Relaxed structures from a DFT study of the reaction Si2H6* → SiH3SiH2* + H* on Si-terminated tetragonal MoSi2(112) precovered with 5.6 I per nm²

They can include metastable forms and reference structures, such as a clean host or a free molecule. Learned potentials proposed many of the starting structures, and made any amorphous part.

A slab (I7Mo24Si60), relaxed in rev-vdW-DF2 with the first 48 atoms held:
91
Lattice="12.8556 0 0 -3.222 9.6417 0 0 0 27.5" pbc="T T F"
Si 3.178 3.18 6
Si 9.606 3.18 6
Si -0.039 6.394 6
Si 6.389 6.394 6
Si 3.172 9.608 6
Si 9.6 9.608 6
Si 5.609 2.397 6.673
Si 12.036 2.397 6.673
Si 2.392 5.611 6.673
Si 8.82 5.611 6.673
Si -0.825 8.825 6.673
Si 5.603 8.825 6.673
Mo 1.581 1.583 7.321
Mo 8.009 1.583 7.321
Mo 4.793 4.797 7.321
Mo 11.22 4.797 7.321
Mo 1.576 8.011 7.321
Mo 8.004 8.011 7.321
Si 3.982 0.769 7.968
Si 10.41 0.769 7.968
Si 0.765 3.983 7.968
Si 7.193 3.983 7.968
Si 3.977 7.197 7.968
Si 10.404 7.197 7.968
Si 3.196 3.199 8.641
Si 9.624 3.199 8.641
Si -0.02 6.413 8.641
Si 6.407 6.413 8.641
Si 3.191 9.627 8.641
Si 9.619 9.627 8.641
Mo 5.597 2.385 9.289
Mo 12.024 2.385 9.289
Mo 2.38 5.599 9.289
Mo 8.808 5.599 9.289
Mo -0.836 8.813 9.289
Mo 5.591 8.813 9.289
Si 1.57 1.571 9.937
Si 7.997 1.571 9.937
Si 4.781 4.785 9.937
Si 11.209 4.785 9.937
Si 1.564 7.999 9.937
Si 7.992 7.999 9.937
Si 4 0.787 10.609
Si 10.428 0.787 10.609
Si 0.784 4.001 10.609
Si 7.212 4.001 10.609
Si 3.995 7.215 10.609
Si 10.423 7.215 10.609
Mo 3.207 3.198 11.248
Mo 9.613 3.191 11.242
Mo -0.029 6.401 11.243
Mo 9.613 9.617 11.247
Mo 6.413 6.4 11.288
Mo 3.194 9.637 11.258
Si 5.611 2.403 11.877
Si 12.007 2.396 11.886
Si 2.404 5.608 11.855
Si 8.769 5.624 11.889
Si -0.822 8.826 11.859
Si 5.611 8.847 11.879
Si 8.037 1.632 12.645
Si -1.519 4.752 12.582
Si 1.581 1.564 12.733
Si 8.043 8.035 12.731
Si 4.796 4.785 12.764
Si 1.551 7.992 12.764
Mo 4.001 0.779 13.128
Mo 0.827 3.998 13.122
Mo -2.381 7.224 13.137
Mo 3.961 7.232 13.101
Mo 10.441 0.817 13.165
Mo 7.226 3.955 13.247
Si 3.189 3.146 13.837
Si -0.016 6.327 13.846
Si 6.243 6.693 13.81
Si 9.642 9.536 13.843
Si 3.166 9.592 13.828
Si 9.489 5.173 14.158
Si 9.441 2.822 14.402
Si -0.462 2.224 14.47
Si 5.634 2.3 14.491
Si 2.493 5.607 14.46
Si -0.63 8.739 14.472
Si 5.494 9.034 14.528
I 7.017 5.328 15.798
I 0.153 2.071 16.892
I 2.582 5.592 16.948
I 5.284 2.113 16.969
I 9.256 2.872 16.963
I -0.636 8.397 16.952
I 5.492 8.682 17.014
